First-principles data

| Formula | Symmetry | Case | Method | Result |
|---|---|---|---|---|
| Ag₂PO₄(001) surface | Fddd, No. 70 | 11.8 Å film | LDA | near-Fermi-level density of states (DOS, window half-width ≈ 0.2 eV) 0.459 states/eV per atom |
| Sc6GeS5 | C2/m | (010) surface, 16.5 Å film | HSE12s | near-Fermi-level density of states (DOS, window half-width ≈ 0.2 eV) 0.408 states/eV per atom |
| TaNb2Ge2 | P4/mbm | - | HSEsol | near-Fermi-level density of states (DOS, window half-width ≈ 0.2 eV) 0.439 states/eV per atom |
| Y5Ru4Ni | P4/mmm | (110) surface, 7.1 Å film | r2SCAN+rVV10 | near-Fermi-level density of states (DOS, window half-width ≈ 0.2 eV) 1.025 states/eV per atom |
| rubidium copper fluoride RbCuF₃ | - | (100) surface slab, about 12 Å thick | r²SCAN | near-Fermi-level density of states (DOS, window half-width ≈ 0.2 eV) 0.253 states/eV per atom |
| Hf2Ni2Au | P4/mbm | (100) surface, 10.4 Å film | LDA (VWN) | near-Fermi-level density of states (DOS, window half-width ≈ 0.2 eV) 0.618 states/eV per atom |
| intermetallic Sc₂IrCo(110) surface | Fm3̄m, No. 225 | 8.9 Å film | r²SCAN | near-Fermi-level density of states (DOS, window half-width ≈ 0.2 eV) 0.633 states/eV per atom; spin polarization near EF -18.55 %; maximum atom-resolved spin moment 1.526 μB |
| calcium lanthanum phosphide CaLa₂P | - | (112̄0) surface slab, about 8 Å thick (on the ordered crystal's own axes) | GGA-PBEsol | near-Fermi-level density of states (DOS, window half-width ≈ 0.2 eV) 1.362 states/eV per atom |
| zirconium vanadium nitride Zr₂VN₂ | C2/m, No. 12 | (110) surface plane, 12.3 Å film | GGA-PBEsol | near-Fermi-level density of states (DOS, window half-width ≈ 0.2 eV) 0.570 states/eV per atom |
| intermetallic Nb₆Ni₇ | - | (101̄1) surface slab, about 8 Å thick, with Zr for the outermost Nb | BEEF-vdW | near-Fermi-level density of states (DOS, window half-width ≈ 0.2 eV) 1.159 states/eV per atom |
| intermetallic AuAl(101) surface | I4/mcm, No. 140 | 10.5 Å film | r²SCAN | near-Fermi-level density of states (DOS, window half-width ≈ 0.2 eV) 0.328 states/eV per atom |
| TaVN | P3m1 | (11-20) surface, 4.5 Å film | HSE | near-Fermi-level density of states (DOS, window half-width ≈ 0.2 eV) 0.338 states/eV per atom |